Relaxed structures from a DFT study of Ge on Al's site next to interstitial O in Al2O3 (R-3c)

They can include metastable forms and reference structures, such as a clean host or a free molecule. Learned potentials proposed many of the starting structures, and made any amorphous part.

A periodic cell (Al75GeO115, charge +1), relaxed in HSE06:
191
Lattice="4.7529 10.9763 -4.3267 7.1293 -9.6043 -4.3267 -11.8822 -1.372 -4.3267" pbc="T T T"
O -0.726 -1.497 -11.895
O 1.638 0.123 -11.917
O -0.932 1.379 -11.931
Al -0.006 -0.003 -11.063
Al 0 -2.743 -10.574
Al 2.381 1.376 -10.569
Al -2.394 1.378 -10.55
O -1.642 -5.372 -9.729
O -3.826 -4.119 -9.737
O 0.917 -4.111 -9.734
O -1.65 -2.855 -9.735
O 3.101 -2.853 -9.732
O -4.025 -1.264 -9.734
O 0.727 -1.253 -9.742
O 5.475 -1.263 -9.736
O -1.456 0.006 -9.743
O 3.293 0.002 -9.743
O -4.032 1.249 -9.719
O 0.722 1.269 -9.749
O 5.475 1.258 -9.738
O -1.645 2.858 -9.729
O 3.106 2.859 -9.733
O -3.832 4.12 -9.724
O 0.933 4.125 -9.719
O -1.655 5.385 -9.708
Al 0.008 -5.484 -8.885
Al -4.758 -5.449 -8.872
Al -2.377 -1.37 -8.896
Al 2.374 -1.366 -8.901
Al 7.119 -1.374 -8.897
Al -4.755 2.743 -8.893
Al 4.753 2.745 -8.895
Al 0.004 2.75 -8.891
Al -2.38 6.865 -8.885
Al -2.369 -4.107 -8.406
Al 2.366 -4.103 -8.42
Al 9.512 -0.06 -8.413
Al -4.752 0.001 -8.41
Al -0.001 0.001 -8.42
Al 4.754 0.008 -8.42
Al -2.378 4.124 -8.401
Al 2.38 4.118 -8.408
Al -4.754 8.228 -8.412
Al -4.734 -8.173 -8.282
O -0.924 -9.602 -7.575
O -3.091 -8.334 -7.562
O -0.724 -6.746 -7.57
O -3.287 -5.484 -7.581
O 1.453 -5.479 -7.575
O -5.479 -4.204 -7.567
O -0.726 -4.225 -7.57
O 4.04 -4.196 -7.582
O -3.104 -2.629 -7.569
O 1.648 -2.627 -7.575
O 6.405 -2.632 -7.577
O -5.673 -1.364 -7.566
O -0.92 -1.37 -7.578
O 3.828 -1.357 -7.579
O 8.582 -1.394 -7.57
O -3.103 -0.113 -7.577
O 1.646 -0.109 -7.58
O 6.403 -0.115 -7.577
O 8.779 1.437 -7.562
O -5.483 1.484 -7.569
O -0.726 1.485 -7.575
O 4.023 1.484 -7.576
O -3.297 2.745 -7.569
O 1.455 2.745 -7.571
O 6.201 2.736 -7.569
O -5.484 4.001 -7.571
O -0.727 4.004 -7.562
O 4.026 4.004 -7.568
O -7.857 5.587 -7.567
O -3.105 5.602 -7.557
O 1.649 5.595 -7.563
O -5.674 6.858 -7.572
O -0.923 6.861 -7.558
O -3.108 8.122 -7.572
O -5.438 -6.687 -7.47
O 8.731 3.963 -7.509
Al -7.141 -6.863 -6.708
Al 2.367 -6.858 -6.735
Al -2.363 -6.841 -6.715
Al -4.751 -2.733 -6.726
Al -0.002 -2.743 -6.735
Al 4.762 -2.686 -6.731
Al 9.51 -2.748 -6.724
Al -7.124 1.362 -6.731
Al -2.378 1.367 -6.746
Al 2.378 1.372 -6.749
Al 7.119 1.363 -6.724
Al -4.759 5.489 -6.733
Al -0.001 5.487 -6.731
Al 4.757 5.486 -6.732
Al -2.379 9.603 -6.733
Al 2.368 -9.61 -6.25
Al 4.677 -5.35 -6.258
Al -2.379 -1.374 -6.254
Al 2.375 -1.374 -6.261
Al -4.762 2.743 -6.255
Al 0.003 2.738 -6.258
Al 4.755 2.743 -6.253
Al 2.376 6.848 -6.254
Al -4.754 -5.469 -6.213
Al 0.005 -5.483 -6.245
Al -7.127 -1.375 -6.247
Al 7.137 -1.369 -6.249
Al -9.463 2.768 -6.237
Al -2.38 6.858 -6.244
Al 7.13 6.857 -6.246
O 5.565 -7.384 -5.86
O 3.086 -8.132 -5.39
O 0.918 -6.861 -5.408
O -1.645 -5.594 -5.406
O 3.069 -5.584 -5.424
O 7.854 -5.639 -5.419
O -8.775 -4.007 -5.41
O -4.021 -3.997 -5.399
O 0.725 -4 -5.406
O 5.489 -3.912 -5.421
O -6.207 -2.742 -5.401
O -1.455 -2.741 -5.409
O 3.295 -2.735 -5.41
O -8.781 -1.485 -5.411
O -4.025 -1.481 -5.405
O 0.731 -1.492 -5.419
O 5.485 -1.451 -5.416
O -6.408 0.113 -5.407
O -1.653 0.11 -5.421
O 3.112 0.106 -5.416
O -8.593 1.372 -5.411
O -3.837 1.369 -5.416
O 0.932 1.362 -5.421
O 5.673 1.375 -5.408
O -6.408 2.632 -5.408
O -1.646 2.634 -5.405
O 3.105 2.627 -5.407
O -4.041 4.237 -5.422
O 0.726 4.213 -5.386
O 5.479 4.224 -5.406
O -1.454 5.473 -5.388
O 3.301 5.484 -5.41
O 0.726 6.737 -5.404
O 5.483 6.74 -5.407
O 3.105 8.305 -5.403
O 0.916 9.59 -5.412
O 5.554 -6.307 -4.932
Al -2.372 -4.112 -4.565
Al 2.367 -4.106 -4.56
Al -9.49 -0.005 -4.563
Al -4.76 -0.004 -4.568
Al 0.008 -0.025 -4.61
Al 4.767 0.007 -4.567
Al -2.414 4.107 -4.6
Al 2.395 4.124 -4.592
Al 4.756 8.212 -4.561
Al 4.697 -8.368 -4.523
Al 2.369 -6.865 -4.075
Al -0.001 -2.756 -4.089
Al -4.755 -2.745 -4.082
Al 4.753 -2.728 -4.085
Al 2.403 1.321 -4.125
Al -7.126 1.377 -4.083
Al -2.409 1.377 -4.117
Al 0.012 5.501 -4.094
Al 4.758 5.482 -4.087
O 3.841 -4.123 -3.252
O -0.729 -1.272 -3.25
O -0.682 1.221 -3.338
O 1.671 2.822 -3.255
O -3.143 2.898 -3.297
O 1.649 -5.375 -3.242
O -0.921 -4.122 -3.246
O -3.106 -2.862 -3.243
O 1.651 -2.859 -3.245
O -5.48 -1.258 -3.245
O 4.03 -1.257 -3.244
O -3.288 0.009 -3.238
O 1.462 -0.017 -3.249
O -5.479 1.259 -3.245
O 4.024 1.257 -3.248
O -0.903 4.093 -3.19
O 3.823 4.105 -3.246
O 1.649 5.352 -3.234
Ge 0.058 2.684 -2.471
Al -2.385 -1.391 -2.403
Al 2.391 -1.383 -2.404
Al 0.002 -0.078 -1.928
O 0.928 -1.394 -1.079
O -1.641 -0.202 -1.072
O 0.718 1.478 -1.109

A periodic cell (Al75GeO115, charge +1), relaxed in HSE06:
191
Lattice="4.7529 10.9763 -4.3267 7.1293 -9.6043 -4.3267 -11.8822 -1.372 -4.3267" pbc="T T T"
O -0.726 -1.506 -11.881
O 1.64 0.118 -11.905
O -0.917 1.304 -11.736
Al 0.014 -0.046 -11.002
Al -0.009 -2.759 -10.572
Al 2.387 1.369 -10.559
Al -2.372 1.352 -10.466
O 3.094 -2.839 -9.753
O -1.646 -5.38 -9.73
O -3.837 -4.142 -9.738
O 0.912 -4.117 -9.738
O -1.657 -2.871 -9.729
O -4.037 -1.287 -9.714
O 0.728 -1.276 -9.727
O 5.479 -1.251 -9.744
O -1.458 -0.032 -9.67
O 3.3 0.001 -9.738
O -4.035 1.224 -9.684
O 0.749 1.248 -9.705
O 5.481 1.264 -9.737
O -1.646 2.857 -9.695
O 3.114 2.859 -9.732
O -3.837 4.127 -9.713
O 0.937 4.114 -9.723
O -1.653 5.379 -9.726
Al -4.77 -5.5 -8.881
Al 0.002 -5.488 -8.884
Al -2.387 -1.397 -8.87
Al 2.378 -1.366 -8.896
Al 7.119 -1.354 -8.899
Al -4.755 2.741 -8.891
Al 0.014 2.739 -8.884
Al 4.756 2.746 -8.892
Al -2.376 6.864 -8.903
Al -2.381 -4.125 -8.406
Al 2.353 -4.097 -8.448
Al 9.518 -0.062 -8.398
Al -4.755 -0.007 -8.39
Al -0.007 -0.012 -8.384
Al 4.754 0.011 -8.421
Al -2.376 4.123 -8.405
Al 2.384 4.119 -8.409
Al -4.753 8.235 -8.414
Al -4.728 -8.295 -8.225
O -0.92 -9.604 -7.576
O -3.076 -8.349 -7.553
O -0.722 -6.75 -7.569
O -3.293 -5.507 -7.585
O 1.451 -5.472 -7.577
O -5.487 -4.236 -7.583
O -0.733 -4.231 -7.567
O 4.026 -4.152 -7.637
O -3.108 -2.647 -7.563
O 1.647 -2.63 -7.572
O 6.405 -2.625 -7.59
O -5.68 -1.379 -7.567
O 3.829 -1.353 -7.578
O 8.582 -1.398 -7.57
O -3.108 -0.128 -7.555
O 1.648 -0.118 -7.564
O 6.397 -0.118 -7.57
O -5.49 1.482 -7.565
O -0.72 1.482 -7.564
O 4.022 1.485 -7.575
O -3.301 2.744 -7.571
O 1.464 2.746 -7.571
O 6.201 2.727 -7.562
O -5.489 4.002 -7.577
O -0.719 4.008 -7.574
O 4.029 4.008 -7.57
O -7.859 5.589 -7.57
O -3.104 5.614 -7.581
O 1.656 5.612 -7.581
O -5.676 6.86 -7.579
O -0.918 6.875 -7.587
O -3.104 8.133 -7.581
O -5.443 -6.74 -7.492
O -0.922 -1.386 -7.549
O 8.763 1.395 -7.511
O 8.677 3.937 -7.411
Al -4.754 5.493 -6.754
Al 0.001 5.501 -6.766
Al -7.144 -6.883 -6.706
Al 2.361 -6.856 -6.746
Al -2.359 -6.848 -6.712
Al -4.758 -2.753 -6.732
Al -0.002 -2.752 -6.725
Al 9.507 -2.753 -6.725
Al 4.766 -2.682 -6.746
Al 7.106 1.35 -6.695
Al -7.128 1.364 -6.732
Al -2.378 1.366 -6.746
Al 2.38 1.37 -6.747
Al 4.757 5.492 -6.733
Al -2.372 9.61 -6.737
Al 4.603 -5.318 -6.394
Al 2.373 -9.597 -6.25
Al -7.131 -1.375 -6.251
Al 2.372 -1.379 -6.254
Al -4.764 2.745 -6.258
Al 0.013 2.75 -6.266
Al 4.756 2.741 -6.251
Al -2.384 6.879 -6.27
Al 2.385 6.873 -6.263
Al -4.755 -5.494 -6.231
Al 0.005 -5.483 -6.245
Al -2.378 -1.374 -6.238
Al 7.141 -1.386 -6.247
Al -9.467 2.77 -6.246
Al 7.133 6.86 -6.243
O 5.524 -6.809 -6.071
O -4.039 4.257 -5.458
O -1.449 5.511 -5.457
O 3.11 -8.122 -5.383
O 0.928 -6.859 -5.406
O -1.642 -5.596 -5.408
O 3.097 -5.593 -5.426
O 7.819 -5.63 -5.447
O -8.779 -3.997 -5.415
O -4.024 -4.006 -5.413
O 0.726 -4.001 -5.406
O 5.475 -4.025 -5.438
O 3.302 -2.752 -5.416
O -6.21 -2.742 -5.415
O -1.454 -2.741 -5.397
O -8.789 -1.476 -5.415
O -4.028 -1.485 -5.403
O 0.731 -1.486 -5.402
O 5.484 -1.494 -5.414
O -6.412 0.113 -5.407
O -1.652 0.116 -5.407
O 3.113 0.101 -5.412
O -8.604 1.373 -5.413
O -3.842 1.363 -5.428
O 0.935 1.374 -5.415
O 5.665 1.362 -5.403
O -6.41 2.631 -5.406
O -1.646 2.633 -5.441
O 3.11 2.628 -5.407
O 0.758 4.239 -5.438
O 5.481 4.226 -5.41
O 3.307 5.501 -5.418
O 5.484 6.749 -5.409
O 0.736 6.768 -5.422
O 3.11 8.347 -5.404
O 0.926 9.611 -5.405
O 5.544 -6.908 -4.726
Al -2.384 4.132 -4.679
Al -2.375 -4.112 -4.571
Al 2.365 -4.113 -4.559
Al -9.498 -0.004 -4.563
Al -4.759 -0.001 -4.572
Al 0.006 -0.004 -4.593
Al 4.764 -0.013 -4.565
Al 2.402 4.136 -4.608
Al 4.763 8.225 -4.562
Al 4.636 -8.395 -4.393
Al 0.034 5.541 -4.151
Al 2.367 -6.868 -4.06
Al 4.744 -2.755 -4.088
Al -4.75 -2.736 -4.092
Al -0.004 -2.738 -4.081
Al 2.407 1.328 -4.125
Al -7.128 1.373 -4.084
Al -2.414 1.397 -4.124
Al 4.759 5.488 -4.09
O -3.2 2.928 -3.396
O -0.872 4.163 -3.396
O 4.023 -1.266 -3.251
O -0.692 1.272 -3.319
O 1.681 2.84 -3.264
O 3.827 4.109 -3.25
O 1.657 5.362 -3.253
O 1.647 -5.372 -3.248
O -0.918 -4.108 -3.242
O 3.834 -4.136 -3.25
O 1.649 -2.854 -3.245
O -3.101 -2.844 -3.245
O -5.474 -1.252 -3.246
O -0.733 -1.241 -3.235
O -3.291 0.027 -3.239
O 1.455 0.007 -3.241
O -5.482 1.26 -3.242
O 4.024 1.255 -3.246
Ge 0.051 2.793 -2.524
Al -2.388 -1.36 -2.401
Al 2.377 -1.373 -2.406
Al -0.01 -0.023 -1.917
O 0.918 -1.369 -1.078
O -1.652 -0.1 -1.053
O 0.661 1.515 -1.088

A periodic cell (Al75GeO115, charge -1), relaxed in HSE06:
191
Lattice="4.7529 10.9763 -4.3267 7.1293 -9.6043 -4.3267 -11.8822 -1.372 -4.3267" pbc="T T T"
O -0.724 -1.49 -11.902
O 1.64 0.118 -11.897
O -0.912 1.376 -11.899
Al -0.014 -0.006 -10.99
Al 0.005 -2.741 -10.581
Al -2.373 1.377 -10.578
Al 2.368 1.364 -10.579
O 3.131 -2.885 -9.759
O 0.739 -1.29 -9.772
O -1.478 -0.011 -9.781
O 3.34 -0.022 -9.793
O -1.672 2.908 -9.791
O -1.63 -5.345 -9.71
O -3.825 -4.099 -9.721
O 0.934 -4.119 -9.737
O -1.642 -2.844 -9.723
O -4.03 -1.251 -9.724
O 5.501 -1.273 -9.747
O -4.034 1.264 -9.728
O 0.742 1.259 -9.689
O 5.488 1.255 -9.736
O 3.103 2.847 -9.733
O -3.848 4.13 -9.742
O 0.916 4.117 -9.735
O -1.656 5.399 -9.747
Al 2.393 -1.414 -9.005
Al -4.747 -5.485 -8.888
Al 0.016 -5.478 -8.881
Al 7.14 -1.377 -8.891
Al -2.346 -1.334 -8.905
Al 4.754 2.733 -8.893
Al -4.76 2.753 -8.9
Al -0.049 2.762 -8.889
Al -2.382 6.865 -8.902
Al -4.765 -8.218 -8.47
Al -2.374 -4.1 -8.406
Al 2.397 -4.141 -8.412
Al -4.759 -0.002 -8.41
Al 4.765 -0.03 -8.429
Al 9.507 0.01 -8.398
Al -2.375 4.126 -8.426
Al 2.363 4.106 -8.41
Al -4.762 8.242 -8.414
Al 0.085 0.105 -8.179
O 1.875 -0.242 -7.768
O -0.966 1.569 -7.793
O -0.92 -9.603 -7.574
O -3.113 -8.345 -7.575
O -5.479 -6.728 -7.574
O -0.728 -6.741 -7.557
O -3.289 -5.471 -7.557
O 1.456 -5.494 -7.566
O 4.052 -4.251 -7.577
O -5.481 -4.215 -7.577
O -0.724 -4.225 -7.565
O 1.666 -2.68 -7.57
O -3.093 -2.62 -7.565
O 6.433 -2.643 -7.566
O -5.683 -1.37 -7.571
O 3.917 -1.433 -7.585
O 8.589 -1.355 -7.561
O -3.114 -0.116 -7.553
O 6.406 -0.114 -7.569
O -5.484 1.486 -7.568
O 4.035 1.468 -7.584
O 8.759 1.492 -7.573
O 1.449 2.744 -7.563
O 6.198 2.743 -7.571
O -3.343 2.779 -7.579
O -5.481 4.019 -7.575
O -0.734 4.025 -7.579
O 4.013 3.992 -7.564
O 8.761 4.005 -7.571
O -7.852 5.612 -7.566
O -3.1 5.603 -7.583
O 1.652 5.6 -7.575
O -5.662 6.854 -7.587
O -0.915 6.856 -7.575
O -3.102 8.115 -7.59
O -0.891 -1.347 -7.544
Al 2.374 1.291 -6.828
Al -2.42 1.419 -6.771
Al -7.13 -6.857 -6.747
Al -2.388 -6.864 -6.728
Al 2.376 -6.863 -6.721
Al 0.013 -2.762 -6.738
Al 4.794 -2.779 -6.735
Al -4.755 -2.739 -6.733
Al 9.512 -2.716 -6.724
Al -7.125 1.399 -6.715
Al 7.125 1.379 -6.728
Al -4.744 5.488 -6.741
Al 0.006 5.464 -6.731
Al 4.751 5.48 -6.729
Al -2.379 9.6 -6.745
O 0.599 0.814 -6.368
Al -4.759 -5.488 -6.253
Al -7.129 -1.366 -6.251
Al -2.384 -1.387 -6.257
Al 2.442 -1.407 -6.331
Al -4.762 2.754 -6.252
Al -2.348 6.849 -6.266
Al 7.125 6.862 -6.255
Al 2.373 -9.612 -6.247
Al -0.005 -5.496 -6.241
Al 4.782 -5.52 -6.244
Al 7.133 -1.36 -6.241
Al 4.722 2.739 -6.245
Al -9.491 2.792 -6.162
Al 2.375 6.854 -6.25
Al 0.056 2.663 -6.139
O 3.102 -8.125 -5.412
O 0.917 -6.864 -5.402
O 5.66 -6.848 -5.369
O -1.65 -5.605 -5.402
O 3.105 -5.602 -5.412
O 7.867 -5.57 -5.374
O -8.781 -3.997 -5.421
O -4.027 -4.003 -5.41
O 0.727 -4.011 -5.405
O 5.492 -4.006 -5.418
O 3.31 -2.754 -5.416
O -6.212 -2.741 -5.416
O -1.449 -2.747 -5.41
O -8.785 -1.474 -5.419
O -4.028 -1.489 -5.409
O 0.766 -1.519 -5.393
O 5.481 -1.478 -5.402
O -6.401 0.113 -5.409
O -1.668 0.094 -5.363
O 3.041 0.128 -5.424
O -8.549 1.395 -5.36
O -3.843 1.362 -5.41
O 5.651 1.372 -5.407
O -6.388 2.642 -5.393
O -1.678 2.608 -5.427
O 3.049 2.617 -5.396
O -4.019 4.222 -5.408
O 5.475 4.224 -5.417
O 0.758 4.26 -5.402
O -1.446 5.481 -5.407
O 3.308 5.494 -5.406
O 0.733 6.756 -5.412
O 5.479 6.755 -5.411
O 3.1 8.33 -5.41
O 0.911 9.594 -5.41
Ge 0.084 0.112 -4.74
Al 4.758 -8.23 -4.561
Al -2.378 -4.122 -4.566
Al 2.382 -4.121 -4.573
Al -9.514 0.011 -4.564
Al -4.769 -0.012 -4.566
Al 4.722 0.004 -4.576
Al -2.363 4.102 -4.575
Al 4.746 8.242 -4.564
O 0.635 1.876 -4.504
Al 2.406 4.151 -4.515
Al 2.375 -6.865 -4.084
Al -4.754 -2.752 -4.087
Al -0.004 -2.753 -4.074
Al 4.755 -2.738 -4.095
Al -7.132 1.375 -4.072
Al -2.428 1.357 -4.053
Al 0.026 5.487 -4.09
Al 4.769 5.513 -4.086
Al 2.388 1.47 -3.996
O 3.831 -4.111 -3.256
O -3.105 -2.861 -3.25
O -5.495 -1.271 -3.255
O 4.013 -1.251 -3.258
O 1.451 -0.011 -3.259
O -0.892 4.084 -3.265
O 1.644 -5.378 -3.249
O -0.921 -4.127 -3.247
O 1.649 -2.863 -3.246
O -0.727 -1.285 -3.239
O -3.34 -0.029 -3.244
O -5.487 1.259 -3.24
O 4.033 1.272 -3.234
O -3.121 2.859 -3.248
O 3.898 4.165 -3.233
O 1.668 5.424 -3.235
O 1.844 2.983 -3.065
O -0.956 1.18 -3.034
Al 0.075 2.652 -2.6
Al -2.387 -1.381 -2.395
Al 2.369 -1.382 -2.402
Al -0.052 -0.017 -1.918
O 0.917 -1.37 -1.086
O 0.742 1.483 -1.128
O -1.672 -0.154 -1.032

A periodic cell (Al75GeO115, charge -3), relaxed in HSE06:
191
Lattice="4.7529 10.9763 -4.3267 7.1293 -9.6043 -4.3267 -11.8822 -1.372 -4.3267" pbc="T T T"
O -0.72 -1.488 -11.901
O -0.925 1.373 -11.864
O 1.671 0.083 -11.832
Al -0.013 -0.005 -10.964
Al 0.003 -2.739 -10.581
Al -2.368 1.378 -10.571
Al 2.361 1.361 -10.559
O 3.119 -2.872 -9.773
O 0.738 -1.303 -9.77
O 5.499 -1.262 -9.751
O -1.495 -0.017 -9.791
O 3.346 -0.021 -9.776
O -1.674 2.913 -9.784
O -1.624 -5.343 -9.708
O -3.825 -4.094 -9.715
O 0.926 -4.123 -9.737
O -1.643 -2.847 -9.724
O -4.031 -1.256 -9.734
O -4.036 1.259 -9.728
O 0.741 1.253 -9.657
O 5.491 1.257 -9.737
O 3.106 2.846 -9.722
O -3.846 4.133 -9.737
O 0.919 4.117 -9.723
O -1.654 5.401 -9.745
O -3.911 -6.887 -9.548
Al 2.383 -1.413 -8.994
Al -4.742 -5.479 -8.859
Al 0.01 -5.484 -8.88
Al 7.136 -1.357 -8.89
Al -2.344 -1.331 -8.906
Al 4.754 2.73 -8.895
Al -4.753 2.75 -8.902
Al -0.052 2.763 -8.882
Al -2.376 6.866 -8.909
Al -4.758 -8.243 -8.538
Al -2.369 -4.097 -8.397
Al 2.356 -4.128 -8.411
Al -4.761 -0.002 -8.418
Al 4.755 -0.031 -8.422
Al 9.515 0.007 -8.405
Al -2.378 4.124 -8.427
Al 2.365 4.109 -8.408
Al -4.763 8.236 -8.408
Al 0.096 0.131 -8.085
O 1.885 -0.241 -7.755
O -0.986 1.58 -7.802
O -0.908 -9.606 -7.56
O -5.469 -6.722 -7.553
O -0.734 -6.742 -7.553
O 1.445 -5.505 -7.569
O -5.481 -4.209 -7.571
O -0.718 -4.22 -7.561
O 3.944 -4.209 -7.567
O 1.644 -2.669 -7.578
O -3.093 -2.618 -7.566
O 6.426 -2.597 -7.574
O -5.666 -1.379 -7.576
O 3.91 -1.43 -7.579
O 8.592 -1.357 -7.558
O -0.9 -1.349 -7.559
O -3.134 -0.12 -7.579
O 6.404 -0.099 -7.575
O -5.485 1.487 -7.574
O 4.034 1.465 -7.589
O 8.752 1.482 -7.58
O 6.197 2.739 -7.573
O -3.339 2.772 -7.574
O 1.45 2.758 -7.559
O -5.459 4.029 -7.582
O -0.736 4.031 -7.589
O 4.021 3.995 -7.572
O -7.85 5.619 -7.566
O -3.104 5.608 -7.595
O 1.648 5.601 -7.57
O -5.662 6.843 -7.587
O -0.913 6.867 -7.591
O -3.097 8.115 -7.586
O -3.104 -8.366 -7.535
O -3.276 -5.432 -7.503
O 8.724 3.994 -7.526
Al -7.12 -6.867 -6.755
Al 2.364 1.299 -6.81
Al -2.416 1.39 -6.759
Al -2.398 -6.869 -6.729
Al 2.389 -6.861 -6.721
Al 4.776 -2.788 -6.747
Al -4.748 -2.741 -6.732
Al 0.01 -2.743 -6.718
Al 9.512 -2.73 -6.718
Al -7.139 1.407 -6.726
Al 7.129 1.377 -6.729
Al -4.738 5.493 -6.74
Al -0.007 5.466 -6.735
Al 4.754 5.479 -6.735
Al -2.379 9.605 -6.735
O 0.586 0.816 -6.369
Al 2.376 -9.613 -6.251
Al -7.122 -1.367 -6.252
Al -2.385 -1.375 -6.26
Al 2.405 -1.405 -6.304
Al 4.735 2.737 -6.258
Al -4.766 2.756 -6.26
Al -2.359 6.871 -6.286
Al 2.378 6.856 -6.251
Al 7.134 6.864 -6.261
Al -4.755 -5.491 -6.244
Al -0.008 -5.498 -6.242
Al 4.801 -5.525 -6.245
Al 7.132 -1.363 -6.245
Al 0.067 2.646 -6.127
Al -9.505 2.771 -6.137
O -1.465 5.521 -5.473
O 3.091 -8.131 -5.405
O 0.915 -6.868 -5.403
O -1.647 -5.609 -5.393
O 3.095 -5.604 -5.414
O -8.769 -4.004 -5.422
O -4.028 -4 -5.4
O 0.727 -4.027 -5.403
O 5.49 -3.992 -5.407
O -1.462 -2.755 -5.418
O -6.209 -2.741 -5.419
O 3.305 -2.747 -5.405
O -8.759 -1.488 -5.395
O -4.036 -1.492 -5.412
O 0.749 -1.53 -5.405
O 5.483 -1.476 -5.403
O -6.395 0.11 -5.41
O -1.716 0.103 -5.448
O 3.054 0.124 -5.415
O -3.869 1.372 -5.413
O 5.661 1.368 -5.413
O -6.384 2.642 -5.387
O -1.671 2.628 -5.411
O 3.091 2.614 -5.437
O -4.032 4.23 -5.416
O 5.493 4.229 -5.434
O 0.754 4.279 -5.392
O 3.315 5.496 -5.41
O 0.732 6.774 -5.41
O 5.484 6.757 -5.414
O 3.09 8.317 -5.383
O 0.912 9.596 -5.413
O 5.557 -6.821 -5.253
O -8.534 1.383 -5.336
Al 0.036 0.115 -4.718
Al -2.373 -4.119 -4.563
Al 2.382 -4.122 -4.577
Al -4.775 -0.014 -4.567
Al 4.74 -0.005 -4.573
O 0.727 1.9 -4.556
Al -2.387 4.159 -4.587
Al 4.746 8.245 -4.563
Al 4.749 -8.239 -4.536
Al -9.506 -0.013 -4.527
Al 2.449 4.132 -4.514
Al 2.375 -6.865 -4.086
Al -4.749 -2.748 -4.09
Al 0.01 -2.745 -4.082
Al 4.756 -2.744 -4.1
Al -2.441 1.327 -4.104
Al -7.131 1.374 -4.072
Al 0.022 5.536 -4.109
Al 4.796 5.536 -4.094
Al 2.422 1.415 -4.016
O 1.645 -5.379 -3.25
O -0.92 -4.141 -3.252
O 3.838 -4.121 -3.257
O -5.503 -1.274 -3.256
O 4.025 -1.261 -3.253
O -3.363 -0.041 -3.254
O -1.076 4.36 -3.331
O -3.107 -2.863 -3.245
O 1.667 -2.874 -3.246
O -0.721 -1.395 -3.181
O 1.473 -0.017 -3.233
O -0.955 0.931 -3.222
O 4.077 1.246 -3.242
O -5.49 1.261 -3.236
O -3.105 2.842 -3.246
O 3.981 4.22 -3.232
O 1.661 5.404 -3.223
O 2.106 2.952 -3.113
Ge 0.089 2.638 -2.841
Al -2.363 -1.377 -2.405
Al 2.373 -1.374 -2.402
Al -0.02 -0.036 -1.928
O 0.936 -1.397 -1.072
O -1.673 -0.15 -1.042
O 0.75 1.339 -0.958
